1. Ag3AuP6 (P-1): r²SCAN electronic part of the relative permittivity at the r²SCAN level 13.34
2. Al4InP5 (Pna2_1): r²SCAN electronic part of the relative permittivity at the r²SCAN level 7.77
3. α-LiBO2: r²SCAN electronic part of the relative permittivity at the r²SCAN level 2.50
4. olivine-type Mg2SiS4: r²SCAN electronic part of the relative permittivity at the r²SCAN level 4.61
5. HfMgF6 (Fm-3m): r²SCAN electronic part of the relative permittivity at the r²SCAN level 1.93
6. GeClF3 (R3m): r²SCAN electronic part of the relative permittivity at the r²SCAN level 1.93
7. InTlCl2 (R-3m): r²SCAN electronic part of the relative permittivity at the r²SCAN level 4.75
8. PdNa2S2 (Cmc2_1): r²SCAN electronic part of the relative permittivity at the r²SCAN level 6.01
9. ZnLi2SiO4 (C222_1): r²SCAN electronic part of the relative permittivity at the r²SCAN level 2.78
10. hexagonal LiKSO4: r²SCAN electronic part of the relative permittivity at the r²SCAN level 2.19
11. elpasolite AlKCs2F6: r²SCAN electronic part of the relative permittivity at the r²SCAN level 2.18
12. AlCs3F6 (R-3): r²SCAN electronic part of the relative permittivity at the r²SCAN level 2.21